crystal & symmetry & system & functional & remark & substitution energy [eV] \\
\hline
orthorhombic Fe$_{3}$Co$_{4}$NiB$_{4}$ & Cmm2, no. 35 & zinc at the iron position (Zn$_\text{Fe}$) (next to 4 B, 8 Co, 1 Fe and 2 Ni), substitution level 1/9 & r²SCAN+rVV10 & doubtful: it includes the strain energy of another functional's geometry & 0.95 \\
Mg4SeTe3 & R3m & As substituting for Se, 1 in 4 & mBEEF & doubtful: it includes the strain energy of another functional's geometry & 2.71 \\
Rb2ZrCl2I4 & C2/m & Hf substituting for Zr, 1 in 4 & r²SCAN+D3(BJ) & doubtful: it includes the strain energy of another functional's geometry & 0.09 \\
monoclinic Mg$_{3}$Cd$_{2}$Zn$_{3}$O$_{8}$ & Pm, no. 6 & lithium at the zinc position (Li$_\text{Zn}$) (site 3 of 3), substitution level 1/6 & PET-MAD-S 1.6 (machine-learned potential) & - & 1.13 \\
cubic Mg$_{2}$NiCu & Fm-3m, no. 225 & iron at the copper position (Fe$_\text{Cu}$), substitution level 1/8 & DFT (r2SCAN) & - & 1.13 \\
cubic Sc$_{4}$Ge$_{3}$ & I-43d, no. 220 & silicon at the germanium position (Si$_\text{Ge}$), substitution level 1/12 & TM & doubtful: it includes the strain energy of another functional's geometry & 0.28 \\
monoclinic Sc$_{6}$GeS$_{5}$ & C2/m, no. 12 & boron at the sulfur position (B$_\text{S}$) (site 3 of 3), substitution level 1/20 & r²SCAN+rVV10 & doubtful & 2.78 \\
rhombohedral Zr$_{2}$FeAl$_{3}$ & R-3m, no. 166 & tantalum at the zirconium position (Ta$_\text{Zr}$), substitution level 1/8 & hybrid DFT (HSE06) & doubtful: it includes the strain energy of another functional's geometry & 0.35 \\